First-principles data

According to DFT-PBE, the (1 1 0) surface plane of PtCu3 in Pmmm (film thickness 4.3 Å) has a surface energy σ of 1.40 J m⁻². At the DFT-r2SCAN level, a sheet of ZrSeTe in P3m1 (layer number N = 1) shows a work function Φ of 4.93 eV. According to DFT-PBEsol, a neutral Ge antisite on the Si site (site 7 of 11) in GeSi11 in Cm (36 atoms/cell) has a calculated maximum gap around the Fermi energy of 0.485 eV and a calculated energy gap between occupied and unoccupied states of 0.485 eV. According to PW91, the (0 1 0) surface plane of BeNi3Al2 in Cmmm (film thickness 12.0 Å) has a work function Φ of 4.51 eV. According to HSE06@PBE, the (11-20) surface plane of Cd2HgS2Se in P3m1 (film thickness 8.5 Å) has a calculated bandgap of 1.96 eV. At the DFT (LDA) level, Ge3Si in P-4m2 (remark: doubtful: it includes the strain energy of another functional's geometry) shows a formation energy per atom of 0.01 eV/atom. According to DFT-PBEsol, the (11-20) surface of Y2ScAlO6 in R-3 (10.9 Å film) has a ⟨d_NN⟩ of 1.972 Å, a film thickness (nucleus to nucleus) of 9.928 Å and a min. internuclear distance of 1.824 Å. At the DFT-PBEsol level, Hf2CoAuSn2 in R3m shows a formation energy per atom of -0.59 eV/atom.